{"formula": "Ba5P3", "sg": "P63/mcm", "xc": "r2SCAN+rVV10", "conduction-band density-of-states effective mass [m_0]": 1.6, "effective density of states at the conduction band edge at 300 K [cm⁻³]": 5e+19, "ΔE to next CB (same spin) [eV]": 0.02, "effective mass (holes) [m_0]": 2.4, "valence band DOS mass [m_0]": 5.8, "NV (300 K) [cm⁻³]": 3.5e+20}
{"formula": "monoclinic perovskite lanthanum vanadite", "xc": "r2SCAN+U", "conduction-band density-of-states effective mass [m_0]": 16, "effective density of states at the conduction band edge at 300 K [cm⁻³]": 1.6e+21, "ΔE to next CB (same spin) [eV]": 0.01, "effective mass (holes) [m_0]": 5.9, "valence band DOS mass [m_0]": 10, "NV (300 K) [cm⁻³]": 8.1e+20, "measured": "LaVO3 (Pnma): hole mass 17 m_e (polycrystal, from transport data)"}
{"formula": "Fe2ZnBa2F14", "sg": "No. 7", "xc": "r2SCAN+U", "conduction-band density-of-states effective mass [m_0]": 8.5, "effective density of states at the conduction band edge at 300 K [cm⁻³]": 6.2e+20, "ΔE to next CB (same spin) [eV]": 0.00, "spin splitting between the conduction band edges [eV]": 1.77, "effective mass (holes) [m_0]": 20, "valence band DOS mass [m_0]": 9.6}
{"formula": "CaBi(BO3)2", "sg": "R-3", "xc": "DFT-r2SCAN", "conduction-band density-of-states effective mass [m_0]": 2.8, "effective density of states at the conduction band edge at 300 K [cm⁻³]": 1.2e+20, "effective mass (holes) [m_0]": 7.3, "valence band DOS mass [m_0]": 20, "NV (300 K) [cm⁻³]": 2.2e+21, "valence-band separation Ev1 − Ev2 within the VBM spin channel [eV]": 0.86}
{"formula": "Ag7YF12", "sg": "No. 2", "xc": "DFT-r2SCAN", "conduction-band density-of-states effective mass [m_0]": 13, "effective density of states at the conduction band edge at 300 K [cm⁻³]": 1.1e+21, "ΔE to next CB (same spin) [eV]": 0.01, "effective mass (holes) [m_0]": 29, "valence band DOS mass [m_0]": 20, "NV (300 K) [cm⁻³]": 2.2e+21}
{"formula": "RbY6C2Br12", "sg": "P-1", "xc": "r2SCAN+rVV10", "conduction-band density-of-states effective mass [m_0]": 4.3, "effective density of states at the conduction band edge at 300 K [cm⁻³]": 2.2e+20, "ΔE to next CB (same spin) [eV]": 0.80, "effective mass (holes) [m_0]": 7.3, "valence band DOS mass [m_0]": 8.1, "NV (300 K) [cm⁻³]": 5.7e+20}
{"formula": "TlFe2SnCl8", "sg": "P1", "xc": "r2SCAN+U+rVV10", "conduction-band density-of-states effective mass [m_0]": 21, "effective density of states at the conduction band edge at 300 K [cm⁻³]": 2.5e+21, "ΔE to next CB (same spin) [eV]": 0.01, "effective mass (holes) [m_0]": 9.5, "valence band DOS mass [m_0]": 5.8, "NV (300 K) [cm⁻³]": 3.5e+20}
{"formula": "SrFeC2O6", "sg": "No. 2", "xc": "r2SCAN+U", "conduction-band density-of-states effective mass [m_0]": 2.8, "effective density of states at the conduction band edge at 300 K [cm⁻³]": 1.2e+20, "valence band DOS mass [m_0]": 32, "NV (300 K) [cm⁻³]": 4.5e+21}
{"formula": "PuBr2Cl3", "sg": "No. 8", "xc": "r2SCAN+rVV10", "conduction-band density-of-states effective mass [m_0]": 14, "effective density of states at the conduction band edge at 300 K [cm⁻³]": 1.3e+21, "ΔE to next CB (same spin) [eV]": 0.02, "effective mass (holes) [m_0]": 16, "valence band DOS mass [m_0]": 15, "NV (300 K) [cm⁻³]": 1.5e+21}